| formula | system | method | remark | result |
|---|---|---|---|---|
| amorphous HfO2 with 6.7 OH per nm² | those unreacted O-H bonds that were held in place (4 per cell) around the step O-HfCl3* + H2O → O-HfCl2(OH)* + HCl (earlier: HfCl4 binds at O-H and loses Cl as HCl), 1.2 nm² cell | finite-field PBEsol | not checked against measurements; one small patch, and a learned potential made the glass; each bond is taken as a local mode | total infrared stretching intensity before the reaction step, polarised perpendicular to the surface 97 km/mol |
| β-Si3N4(0001) with 6.0 OH and 6.0 NH per nm² | those unreacted O-H bonds that were held in place (5 per cell) around the step O-H* + Hf(NMe2)4 → O-Hf(NMe2)3* + HNMe2, 1.5 nm² cell | finite-field PBEsol | not checked against measurements; the product may have lower forms; each bond is taken as a local mode | sum of the infrared intensities of their stretching vibrations after the step, for light polarized along the surface normal 78 km/mol |